- monoclinic hafnia (space group P2$_{1}$/c, monoclinic), point defect Mo$_{\mathrm{Hf}}$: DD-RSH-CAM (remark: less sure for a partly filled d or f shell; a charge may not be stable) transition level above valence band (-1/-4) 6.56 eV, transition level below conduction band (-1/-4) 0.22 eV
- 4H-silicon carbide, point defect W$_{\mathrm{Si}}$, Wyckoff 2a site, 4-fold coordinated by C, mean neighbour distance 1.88 Å: DD-RSH-CAM (remark: spin-orbit coupling matters here, and is left out; less sure for a partly filled d or f shell) transition level above valence band (+2/+1) 1.12 eV, transition level below conduction band (+2/+1) 2.21 eV, transition level above valence band (+1/0) 1.74 eV, transition level below conduction band (+1/0) 1.59 eV [measured: SiC (4H, P63mc): defect level below the conduction band = 1.45 eV (for W, deep donor (+/0), approximate optical photoionization threshold, photo-induced absorption threshold)]